{"compound": "Cd1 Mg2 S4 Zn1", "space_group": "P4̄2m, No. 111", "method": "PBE0-1/3", "remark": "doubtful: it includes the strain energy of another functional's geometry", "mixing enthalpy with respect to P4̄3m Mg₃ZnS₄ and P4̄3m Cd₃ZnS₄ [meV atom⁻¹]": -0.008}
{"compound": "Cd2 Mg1 S4 Zn1", "space_group": "P4̄2m, No. 111", "method": "PBE0-1/3", "remark": "doubtful: it includes the strain energy of another functional's geometry", "mixing enthalpy with respect to P4̄3m Mg₃ZnS₄ and P4̄3m Cd₃ZnS₄ [meV atom⁻¹]": 0.299}